Computed values

N vacancy with added F near the interface of Si₃N₄ on the polar faces of GaN, 3.9 Å deep in GaN, interface 1, Ga-face (0001) GaN/Si₃N₄; HSE06 (remark: one site in one model; not checked against measurements); final-minus-initial energy of the passivation reaction, exchanging atoms with molecular F₂, at EF = Ev + Eg/2 of GaN -4.23 eV; reaction energy for defect + HF → passivated defect + 1/2 H₂ (negative if exothermic), Fermi level at midgap of GaN -1.33 eV
tungsten substituting for gallium together with added fluorine near the amorphous HfO₂/amorphous InGaZnO₄ interface, a-InGaZnO₄ side of interface 1, d = 2.8 Å; r2SCAN (remark: one site in one model; a lower state of another sort isn't counted; its depth differs with its charge; not checked against measurements); energy change on passivation, atoms exchanged with F₂ molecules, Fermi level at midgap of amorphous InGaZnO₄ (negative if exothermic) -2.41 eV; passivation reaction energy at the midgap Fermi level of amorphous InGaZnO₄, HF consumed and 1/2 H₂ formed (negative if exothermic) 0.41 eV
oxygen-vacancy–fluorine complex near the interface of a-Al₂O₃-capped β-Ga₂O₃(2̄01), a-Al₂O₃ side of interface 2, d = 0.7 Å; HSE06 (remark: one site in one model; a lower structure may be missing; not checked against measurements); passivation reaction energy (negative if exothermic) exchanging atoms with F2 molecules (Fermi level at mid-gap of β-Ga2O3) -3.70 eV; passivation reaction energy (negative if exothermic) from HF, releasing 1/2 H2 (Fermi level at mid-gap of β-Ga2O3) -0.80 eV
a Ge dangling bond (backed by two Si and one Ge) with added F near the interface of SiO2 on relaxed Si0.75Ge0.25(001), 1.4 Å into the Si0.75Ge0.25 from interface 1; HISS (remark: one site in one model; the site was built around H, so may be tight; a lower structure may be missing; not checked against measurements); final-minus-initial energy of the passivation reaction, exchanging atoms with molecular F₂, at EF = Ev + Eg/2 of Si₀.₇₅Ge₀.₂₅ -3.92 eV; reaction energy for defect + HF → passivated defect + 1/2 H₂ (negative if exothermic), Fermi level at midgap of Si₀.₇₅Ge₀.₂₅ -0.88 eV
O vacancy with added F near the amorphous Al₂O₃/amorphous SiO₂ interface, a-Al₂O₃ side of interface 1, d = 2.1 Å; HSE06 (remark: one site in one model; an unsure charge correction; a lower structure may be missing; not checked against measurements); energy change on passivation, atoms exchanged with F₂ molecules, Fermi level at midgap of amorphous Al₂O₃ (negative if exothermic) -4.65 eV; passivation reaction energy at the midgap Fermi level of amorphous Al₂O₃, HF consumed and 1/2 H₂ formed (negative if exothermic) -1.75 eV